Simulation summary

Crystal  System  Functional  Remark  Result
amorphous Al2O3 with 7.2 OH per nm²  reaction O-H* + AlMe2(OiPr) → O-AlMe2* + iPrOH (AlMe2(OiPr) = isopropoxodimethylaluminium) at a full inhibitor layer of (dimethylamino)trimethylsilane (bound by SiMe3(NMe2) + H* → SiC3H9* + C2H7N; 2.7 per nm²), 1.11 nm² cell  optB88-vdW//r2SCAN+rVV10  not checked against measurements; one patch of a glass that a learned potential made; the slab has a lower form; the top may be a constrained point on the way into the layer  transition-state energy (relative to the separated reactants) -0.46 eV; shift of the transition-state energy by the inhibitor (inhibited less uninhibited surface, each at its best site) 1.95 eV
methylated a-SiO2 slab modeling SiOCH, bearing 2.8 Si-CH3 groups and 1.4 OH groups per nm²  reaction [C4H10O3Si]H* + RuO4 → [C4H10O3Si]ORuO2(OH)* at a full inhibitor layer of butyltrihydroxysilane (bound by Si(nBu)(OH)3 → SiC4H11O3* + H*; 2.8 per nm²), 1.45 nm² supercell  ωB97M-V//r2SCAN+rVV10  not checked against measurements; an unconfirmed saddle; its electronic state is in doubt; one patch of a glass that a learned potential made; the slab may have a lower form  transition-state energy (relative to the separated reactants) 0.64 eV; activation barrier (from the adsorbed state) 1.15 eV
W(110) (clean surface)  reaction [C4H10O3P]H* + Hf(NMe2)4 → [C4H10O3P]Hf(NMe2)3* + HNMe2 (Hf(NMe2)4 = tetrakis(dimethylamido)hafnium) at a full inhibitor layer of butylphosphonic acid (bound by BuPO3H2 → PC4H10O3* + ½ H2; 5.4 per nm²), less one molecule per cell,, 1.48 nm² supercell  optB88-vdW//r2SCAN+rVV10  not checked against measurements; the reference layer relaxed to a lower form  transition-state energy (relative to the separated reactants) 0.50 eV; activation barrier (from the adsorbed state) 1.40 eV
β-Si3N4(0001) with 6.0 OH and 6.0 NH per nm²  reaction O-[C3H9Si]* + Hf(NMe2)4 → O-Hf(NMe2)3* + [C3H9Si]NMe2 (Hf(NMe2)4 = tetrakis(dimethylamido)hafnium) at a full inhibitor layer of (dimethylamino)trimethylsilane (bound by SiMe3(NMe2) + H* → SiC3H9* + C2H7N; 2.0 per nm²), less one molecule per cell,, 1.50 nm² cell  optB88-vdW//r2SCAN+rVV10  not checked against measurements; an unconfirmed saddle; the slab has a lower form  transition-state energy (relative to the separated reactants) 1.03 eV; activation barrier (from the adsorbed state) 2.61 eV
Ru(0001) (clean surface)  reaction Ru(dmpd)2 → C14H21Ru* + H* (by C-H scission; Ru(dmpd)2 = bis(2,4-dimethylpentadienyl)ruthenium) at a full inhibitor layer of acetic acid (bound by AcOH → C2H3O2* + ½ H2; 7.6 per nm²), less one molecule per cell,, 1.57 nm² supercell  rev-vdW-DF2//r2SCAN+rVV10  not checked against measurements  transition-state energy (relative to the separated reactants) 1.77 eV; activation barrier (from the adsorbed state) 2.26 eV; shift of the transition-state energy by the inhibitor (inhibited less uninhibited surface, each at its best site) 4.72 eV